DFT results

formula, symmetry, system, functional, remark, defect formation enthalpy ΔH_f [eV]
Li1 Na1 Nb1 O6 Ta1, No. 5, "neutral interstitial Na, pure-element reservoirs, 30-atom supercell", PBE, -, 0.5
As1 In3 P1 Sb1, No. 6, "neutral In-on-As antisite defect (site 1 of 2), pure-element reservoirs, 24-atom supercell", LDA, doubtful: it includes the strain energy of another functional's geometry, 1.2
palladium sulfide (Pd4S), No. 114, "neutral S vacancy, 40-site supercell, μ_Pd at the Pd-rich limit", PET-OMAD-S (machine-learned potential), -, 1.2
C1 Ca1 F1 K1 O3, No. 187, "neutral interstitial Ca, pure-element reservoirs, 28-atom supercell", PBEsol, doubtful: it includes the strain energy of another functional's geometry, 1.4
indium aluminum nitride (InAl2N3), No. 36, "neutral Al vacancy (site 1 of 2), pure-element reservoirs, 24-atom supercell", PET-OMat-S+D3(BJ) (machine-learned potential), -, 9.1
Al3In intermetallic, No. 139, "neutral In-on-Al antisite defect (site 1 of 2), 36-site supercell, μ_In at the In-rich limit", MACE-MPA-0 (machine-learned potential), -, 0.5
magnesium zinc oxide (MgZnO2), No. 166, "neutral Li interstitial defect, pure-element reservoirs, 28-atom supercell", PBE+D3, doubtful: it includes the strain energy of another functional's geometry, 2.4
Mo1 S3 Se1 W1, No. 160, "neutral W-on-Se antisite defect, pure-element reservoirs, 24-atom supercell", PBEsol, doubtful: it includes the strain energy of another functional's geometry, 5.9
hafnium zirconium selenide (HfZr4Se10), No. 166, "neutral Se vacancy (site 5 of 5), pure-element reservoirs, 45-atom supercell", PET-MAD-S 1.6 (machine-learned potential), -, 0.2
NiAl7 intermetallic, No. 2, "neutral N interstitial defect, 32-site supercell, μ_Ni at the Ni-rich limit", MACE-MPA-0 (machine-learned potential), -, -1.0
zirconium titanium nitride (ZrTi2N3), No. 164, "neutral N vacancy (next to 3 Ti and 3 Zr), pure-element reservoirs, 24-atom supercell", LDA, doubtful: it includes the strain energy of another functional's geometry, 3.8
Mo3 Se5 Te3 W1, No. 156, "neutral Se vacancy (site 2 of 5), pure-element reservoirs, 36-atom supercell", vdW-DF-C09, doubtful: it includes the strain energy of another functional's geometry, 3.5
alpha-BeCl2, No. 72, "neutral Be vacancy, 30-site supercell, μ_Be at the Be-rich limit", PBEsol+D3(BJ), doubtful: it includes the strain energy of another functional's geometry, 6.2
aluminum nitride (AlN), No. 216, "neutral H interstitial defect, 54-site supercell, μ_Al at the Al-rich limit", PBEsol, -, 2.7
Ga2AlAsSb2, Imm2, "neutral As-on-Sb antisite (next to 4 Ga), 30-atom cell, from the pure elements", PBEsol, -, -0.3
Fe2Co3Ga intermetallic, No. 123, "neutral Ga-on-Fe antisite defect, pure-element reservoirs, 24-atom supercell", SevenNet-l3i5 (machine-learned potential), -, -0.7
lithium niobium oxide (LiNbO2), No. 194, "neutral Nb vacancy, pure-element reservoirs, 32-atom supercell", SevenNet-l3i5 (machine-learned potential), -, 3.5
strontium lanthanum gallium oxide (SrLaGaO4), No. 107, "neutral Sr-on-La antisite defect, pure-element reservoirs, 35-atom supercell", PBEsol, -, 3.4
D03 TaW3, -, "neutral W vacancy (next to 4 Ta and 4 W), 32-site supercell, μ_Ta at the Ta-rich limit", PBE, doubtful: it includes the strain energy of another functional's geometry, 3.5
As2 Ga1 In2 Sb1, No. 156, "neutral interstitial In, pure-element reservoirs, 24-atom supercell", PBE, doubtful, 1.8
antifluorite Li2O, -, "neutral O vacancy, 48-site supercell, μ_Li at the Li-rich limit", PET-OMat-S+D3(BJ) (machine-learned potential), -, 1.4
TiMoAl10, P312, "neutral Al vacancy (site 3 of 5), 36-atom cell, from the pure elements", PET-OMat-S (machine-learned potential), -, 1.7
cobalt nickel silicide (Co3NiSi4), No. 146, "neutral Ni vacancy, pure-element reservoirs, 32-atom supercell", RPBE, doubtful: it includes the strain energy of another functional's geometry, 1.0
Ni2CuZn intermetallic, No. 225, "neutral Ni vacancy, pure-element reservoirs, 32-atom supercell", SevenNet-0 (machine-learned potential), -, 0.6
Mo1 Se2 Te2 W1, No. 187, "neutral Mo vacancy, -0.75% biaxial epitaxial strain on (0001) (ordered-phase indexing), 24-atom simulation cell, elemental phases as reference", MACE-MPA-0 (machine-learned potential), doubtful: it includes the strain energy of another functional's geometry, 3.6
titanium tantalum niobium carbide (TiTaNbC3), No. 44, "neutral C vacancy (site 2 of 3), pure-element reservoirs, 30-atom supercell", PBE, doubtful: it includes the strain energy of another functional's geometry, 0.5
indium gallium arsenide (In2GaAs3), No. 8, "neutral As-on-Ga antisite defect, biaxially strained by -1% in the (001) plane, supercell of 30 atoms, pure-element chemical potentials", LDA, doubtful: it includes the strain energy of another functional's geometry, 1.4
zirconium titanium molybdenum silicide (ZrTi3Mo4Si8), No. 5, "neutral C interstitial defect, pure-element reservoirs, 32-atom supercell", r2SCAN, -, 0.9
As3 Ga2 In2 Sb1, No. 160, "neutral As-on-In antisite defect (next to 3 As and 1 Sb), pure-element reservoirs, 32-atom supercell", PBE, -, 1.4
ThHf2O6, P-31m, "neutral Li interstitial, 27-atom cell, from the pure elements", r2SCAN+D3(BJ)-ATM, -, 0.8
hafnium zirconium niobium oxide (Hf2ZrNbO8), No. 38, "neutral Zr-on-Hf antisite defect, pure-element reservoirs, 24-atom supercell", SevenNet-0 (machine-learned potential), -, 0.6
rhombohedral graphite (C), No. 166, "neutral interstitial C, pure-element reservoirs, 32-atom supercell", SCC-DFTB+LJ (tight binding), doubtful: it includes the strain energy of another functional's geometry, 8.3